First-principles data

| Compound | Symmetry | Case | Theory | Remark | Result |
|---|---|---|---|---|---|
| trigonal B<sub>2</sub>NSb | P3m1 | +1% isotropic strain within the (0001) plane | SevenNet-0 (machine-learned potential) | doubtful: it relaxed to a cell whose proportions differ from the given one's by over 8% | average volume per atom 11.4 Å³ per atom |
| tetragonal ordered K<sub>0.5</sub>Li<sub>0.5</sub>HS | P-4m2 | at p = 12 GPa | PBE+D3(BJ) | - | hole conductivity effective mass (directional harmonic mean) 1.126 mₑ |
| monoclinic ordered W<sub>0.5</sub>Mo<sub>0.5</sub>S<sub>1.5</sub>Se<sub>0.5</sub> | Cm | +3% isotropic strain within the (100) plane | PBE+D3(BJ) | - | average volume per atom 18.6 Å³ per atom |
| tetragonal GaPO<sub>4</sub> | I-4 | - | BLYP | - | G<sub>VRH</sub> 20.79 GPa; VRH Young's modulus 49.78 GPa; C11 61.32 GPa; C12 -7.70 GPa; C13 22.78 GPa |